Computed values

ωB97X-D3(BJ) gives the prereaction complex for the ligand exchange WBr₅(g) + TiCl₄(g) → WBr₄Cl(g) + TiBrCl₃(g) (doublet) a length of the W–Br bond that is cleaved in the reaction of 2.39 Å, a Mayer bond order of the reaction's scissile W–Br bond of 1.16, a length of the Ti–Cl bond that is cleaved in the reaction of 2.16 Å, a Mayer bond order of the reaction's scissile Ti–Cl bond of 1.18, a W–Cl distance (bond formed in the reaction) of 4.16 Å and a Mayer bond order of the W–Cl bond formed in the reaction of 0.00.